compound; space group; system; theory; remark; result
Cd1 O4 Zn3; Cm, No. 8; -; PBE+D3(BJ); -; atomic volume 13.2 Å3/atom
Al1 As6 Ga1 In4; P3m1, No. 156; +2.4% (0001) biaxial strain; PET-OMAD-S (machine-learned potential); -; "E(ε) − E(0) 10.55 meV per atom; ⟨σ∥⟩ (tension positive) 2.571 GPa"
MoSeS; C2/m; +1% biaxial strain in the (100) plane; GFN1-xTB (tight binding); doubtful: it relaxed to a cell whose proportions differ from the given one's by over 8%; atomic volume 19.4 Å3/atom
La1 O3 Y1; P3m1, No. 156; -; LDA; -; atomic volume 14.2 Å3/atom
MgCdZn2O4; P3m1; -; SevenNet-0+D3(BJ) (machine-learned potential); -; lowest q = 0 optical phonon frequency ν_opt (minus sign if imaginary) 46.87 1/cm
Ag1 Mo2 Pt1; Pmm2, No. 25; -; PET-OMat-S (machine-learned potential); without LO-TO splitting; ω_max(Γ) 222 1/cm
Al2 C2 Ti3 Y3; P4mm, No. 99; -; PET-OMat-S (machine-learned potential); -; lowest q = 0 optical phonon frequency ν_opt (minus sign if imaginary) 80.07 1/cm
Co1 Cu1 Se1 Te1; -; two-dimensional crystal; revPBE; -; total magnetic moment per atom 0.61 μ_B/atom
Mo2 S6 W1; -; two-dimensional crystal, +2.4% in-plane biaxial strain; Stillinger-Weber (force field); -; "E(ε) − E(0) 13.31 meV per atom; avg. in-plane σ2D (tension > 0) 2.971 N/m"
Al4 P1 Sb3; P-43m, No. 215; -3% (001) biaxial strain; PBEsol; -; lowest q = 0 optical phonon frequency ν_opt (minus sign if imaginary) 59.23 1/cm
Ge1 Hf1 N8 Si4; I-4, No. 82; -1.5% (001) biaxial strain; PET-MAD-S 1.6 (machine-learned potential); -; atomic volume 10.6 Å3/atom
Ba2CaAs2; Cmc21; +3.6% biaxial strain in the (001) plane; PBE+D3; -; electron effective mass m* 0.35 mₑ
Mo1 N2 V1; P-6m2, No. 187; -; PW91; -; "DOS within ~0.2 eV of EF 0.479 states/eV per atom; average band velocity magnitude at EF 4.198 10⁵ m/s"
Co1 Cu1 Si4; R-3m, No. 166; at 2 GPa; PBEsol; -; ΔV/V -1.272 %
Hf2 N7 Ti2 Zr3; C2/m, No. 12; -3% uniaxial strain parallel to [001]; PBE; -; DOS within ~0.4 eV of EF 0.357 states/eV per atom
As2 Hg1 O6; P-31m, No. 162; -; PBEsol; -; lowest q = 0 optical phonon frequency ν_opt (minus sign if imaginary) 98.17 1/cm
PbSe; -; sheet, -1% biaxial strain in its plane; HSE06; -; E_vac − E_VBM 4.50 eV
HfNb2TiO8; Pm; at 8 GPa; LAK; -; calculated band gap 0.00 eV
Al1 P3 Sc2; P-6m2, No. 187; cell parameters taken from Sc2AlAs3; optB88-vdW; -; DOS within ~0.2 eV of EF 0.180 states/eV per atom
Cu2 In5; I4/mmm, No. 139; at 8 GPa; PBEsol; -; DOS within ~0.2 eV of EF 0.409 states/eV per atom
Al12As9SbP2; Pm; -1.2% biaxial strain in the (010) plane; CHGNet 0.3.0 (machine-learned potential); -; atomic volume 23.2 Å3/atom
Ge1 O4 Si1; C2, No. 5; -; GLLB-SC; -; calculated band gap 7.64 eV
Al1 As2 Ga1; Pmn2_1, No. 31; -; PBE; -; hole effective mass (harmonic mean over directions) 0.138 mₑ
CaLu2Co3Ga8; Immm; -; PBE; -; "unit-cell edge length a 4.099 Å; unit cell dimension b 9.678 Å; c-axis length 12.12 Å"